Computed values

Crystal & Symmetry & System & Theory & Remark & Result \\
\hline
SiGe & P-4m2 & +1.5% biaxial strain in the (100) plane & AM05 & - & median optical excitation energy 3.413 eV; total energy per atom referenced to zero strain 5.338 meV/atom; mean in-plane normal stress in the tension-positive convention 2.635 GPa \\
TaMoO5 & P4/nmm & - & AM05 & - & enthalpy of formation -2.41 eV/atom \\
Mg1 Pb1 Se2 & P4/mmm, No. 123 & - & DFT (r2SCAN) & - & enthalpy of formation -0.92 eV/atom \\
Dy1 Se2 Tl1 & R$\bar{3}$m, No. 166 & - & MACE-MPA-0 (machine-learned potential) & - & enthalpy of formation -1.40 eV/atom \\
Ag1 Al4 Co3 & P3m1, No. 156 & - & r²SCAN+rVV10 & - & B$_0$ 128 GPa \\
In2BiSe & Fd-3m & - & hybrid DFT (HSE06) & - & density of states within about 0.4 eV of the Fermi energy 0.413 states/eV per atom \\
C28 F14 S2 & P$\bar{1}$, No. 2 & - & vdW-DF3-opt1 & doubtful: it includes the strain energy of another functional's geometry & enthalpy of formation -0.50 eV/atom \\
Al1 Ga1 S1 Se1 Te1 & P1, No. 1 & -1.5% biaxial strain in the (100) plane & SevenNet-0+D3(BJ) (machine-learned potential) & - & atomic volume 24.6 Å^3/atom \\